rev-vdW-DF2 gives the surface reaction SiHF3_ads → SiHF2_ads + F_ads on single-crystal Ru(0001) (remark: not checked against measurements) a ΔE of reaction with adsorbates at infinite separation of -0.67 eV.
PBEsol predicts that Mn impurity at the fcc-Cu Σ13(431)[-111] STGB (solute coverage of one atom per 0.98 nm²) (remark: only its sign in r2SCAN was checked against measurements) has a Rice-Wang strengthening energy per solute atom (positive = strengthening, negative = embrittling), solute in its most stable site on either fracture surface of 0.36 eV.
r2SCAN+rVV10//rev-vdW-DF2 gives the surface reaction Ir(cyclo[CCHCHCHCH])(cod)(ads) → Ir(cod)(ads) + cyclo[CCHCHCHCH](ads) on Ir(211) (cod: 1,5-cyclooctadiene) (remark: the same calculation in rev-vdW-DF2 missed its lab check; no saddle, and the path may rise further) an E_max(proposed path) − E(adsorbed reactant) of 0.48 eV.
r2SCAN ΔSCF on r2SCAN+rVV10 geometries gives a C atom (in CH3; bonded to 3 H, and to Si of the surface) of reacted GaMe3 (split into C2H6Ga (on O) and CH3 (on Si)) on amorphous SiO2 after drying, with 1.4 free OH/nm² and exposed, strained Si centers (surface coverage 0.69 nm⁻²) (remark: not checked against measurements; one small patch, and a learned potential made the glass; the surface is metastable, as it has a lower form; other products may be lower) a shift in carbon 1s binding energy from that of carbon bonded to 3 H and Ga in trimethylgallium vapour of 0.69 eV, an initial-state part of the C 1s shift (relative to C bonded to 3 H and Ga in gaseous GaMe3) of 1.10 eV and a final-state (screening) part of the C 1s shift (relative to C bonded to 3 H and Ga in gaseous GaMe3) of -0.41 eV.
RPBE on rescaled r2SCAN geometries gives a freestanding 0.17 nm (010) film of NiSi [Pnma] (1 ML thick) (remark: this method missed its lab check on elements' work functions; as cut, the layer is separate chains rather than a bonded sheet; partly reconstructed from the ideal cut) a work function of 4.67 eV.
LAK on r2SCAN geometries predicts that an O atom (bonded to 3 In at 2.01 to 2.59 Å) in low-density a-InGaZnO4 model with ρ = 5.53 g·cm⁻³ (non-defective cell, melt-quench realization 4) (remark: such values missed their lab check; a learned potential made the glass) has a ¹⁷O quadrupole coupling constant (C_Q) of 4.28 MHz.
PBEsol on rescaled r2SCAN geometries gives a freestanding 0.75 nm (100) film of IrAl [Pm-3m] (5 atomic layers, Al-terminated on both sides, T = 300 K, transport along [010]) (remark: not checked against measurements) a ballistic conductance per unit width for a Fermi level shift of -0.2 eV of 5.41 G₀/nm, a ballistic conductance per unit width for a Fermi level shift of -0.1 eV of 5.48 G₀/nm, a ballistic conductance per unit width for a Fermi level shift of +0.1 eV of 6.60 G₀/nm and a ballistic conductance per unit width for a Fermi level shift of +0.2 eV of 8.57 G₀/nm.
r2SCAN+rVV10 gives an isolated slab with 3 metal-atom layers built from bulk P42/nmc ZrO2 in the (110) orientation (hkl relative to a 3.6 Å × 3.6 Å × 5.2 Å cell, unpassivated) (remark: this method missed its lab check; the film left that phase as it relaxed, and what it became depends on the search) a relative change in interlayer spacing from the bulk value for cation layers 1 and 2 (layer 1 at the surface, mean of the two faces) of 6.7 %.
r2SCAN+rVV10 predicts that one H2O molecule in amorphous SiBCN with 8 at.% H (Si28B24N54C8H10 model) (most stable site in a single supercell, center 1.89 Å from the nearest unperturbed host atom, shortest guest–host distance d(O–B) = 1.59 Å) (remark: not checked against measurements; the glass is a bond-switching model; for the intact gas, which may also react with the glass) has an insertion energy (from the gas phase, negative when bound) of -0.76 eV and a ZPE correction to the solution energy of 0.14 eV.
LAK + Boltzmann transport predicts that N deposited randomly on bcc Mo(211) to an areal density of 8.2 atoms nm⁻² and annealed (averaged over 2 configurations, surface cell area 146 Å²) (remark: the same calculation in r2SCAN missed its lab check) has a fraction of drift momentum lost in surface scattering, 1 - p (0 if specular) of 0.756, a thickness-normalized surface resistivity contribution, Δρ·t per surface, thick film, current-direction average of 8.97 μΩ cm nm, a thickness-normalized surface resistivity contribution, Δρ·t per surface, thick film, [1-1-1] current direction of 7.90 μΩ cm nm and a thickness-normalized surface resistivity contribution, Δρ·t per surface, thick film, [01-1] current direction of 10.03 μΩ cm nm.
r2SCAN+rVV10 predicts that the reaction GeH4(g) + Cl* → H* + GeH3Cl(g) (exchange with a surface group; the two bonds swap partners) at a surface Si atom on chlorine-terminated Si(111) surface (A = 1.15 nm² per surface cell) has a difference in zero-point energy between the transition state and the adsorbed state of -0.01 eV, a ZPE correction to the transition state energy, referenced to the separated reactants of 0.01 eV, a ZPE correction to the adsorption energy of the unreacted adsorbed state of 0.02 eV and a difference in zero-point energy between the separated products and the separated reactants (products minus reactants) of 0.03 eV.
rev-vdW-DF2//r2SCAN+rVV10 predicts that the reaction O-H* + HfCp(NMe2)3 → O-Hf(C5H5)(NMe2)2* + HNMe2 (HfCp(NMe2)3 = (cyclopentadienyl)tris(dimethylamido)hafnium) at a full inhibitor layer of pyrrole (bound by pyrrole + OH* → C4H4N* + H2O; 3.3 per nm²), less one molecule per cell, on a-HfO2 with a surface OH coverage of 6.7 per nm² (A = 1.19 nm² per cell) (remark: not checked against measurements; an unconfirmed saddle; one patch of a glass that a learned potential made) has an apparent barrier (transition state vs. separated reactants) of 0.45 eV, a ΔE‡ (from the adsorbed state) of 1.68 eV and a shift of the transition-state energy by the inhibitor, inhibited less uninhibited surface, each at its best site of 1.85 eV.
ωB97M-V/C-PCM//B3LYP-D4 predicts that Si-O bond breaking by aqueous F⁻/NH4⁺ etchant in the Si(CH3)3-OSiH3 cluster model of low-k carbon-doped oxide (1 M pre-complexed etchant, +3 explicit H2O, associative route) (remark: this method missed its lab check) has a Gibbs free energy of the reactant complex relative to the separated reactants at 25 °C of 39.0 kJ mol⁻¹, a G_rel of the 1st TS (forming Si–F bond, 25 °C, zero at separated reactants) of 83.1 kJ mol⁻¹, a ΔG(INT) vs. separated reactants (adduct, 25 °C) of 76.5 kJ mol⁻¹, a relative free energy of TS2 at 25 °C (Si-O cleavage, separated reactants taken as zero) of 79.5 kJ mol⁻¹ and a product-complex free energy at 25 °C, referenced to the free reactants of 51.5 kJ mol⁻¹.
rev-vdW-DF2//r2SCAN+rVV10 predicts that the reaction Ti* + F* + Sn(acac)2(g) → Ti(acac)* + SnF(acac)(g) at a top Ti atom (originally bonded to 4 O and 2 F) on fluorinated anatase TiO2(101), with 10.3 F per nm² (1.16 nm² cell) (remark: not checked against measurements) has a reaction energy ΔE for taking up the ligand of -0.36 eV.
PBE0-D3(BJ) on r2SCAN+rVV10 geometries predicts that one Cl2 molecule in amorphous Si28B6P4O75 (BPSG, 3 B : 2 P : 14 Si) (most stable site in a single supercell, center 3 Å from the nearest unperturbed host atom, shortest guest–host distance d(Cl–O) = 2.94 Å) (remark: not checked against measurements; the glass is a bond-switching model) has an insertion energy (from the gas phase, negative when bound) of -0.55 eV.
HSE06 on r2SCAN+rVV10 geometries predicts that polar orthorhombic (Pca21) HfO2 with Be on 6.25% of the cation sites and compensating vacancies on 3.12% of the O sites (stress-free, one quasi-random Hf30Be2O62 cell, uniform polarization reversal with the polar and spacer layers swapping roles) (remark: not checked against measurements; may be too low, as this method's own top may lie elsewhere; another path to the same state is lower) has a ferroelectric switching energy barrier of 34.7 meV per formula unit.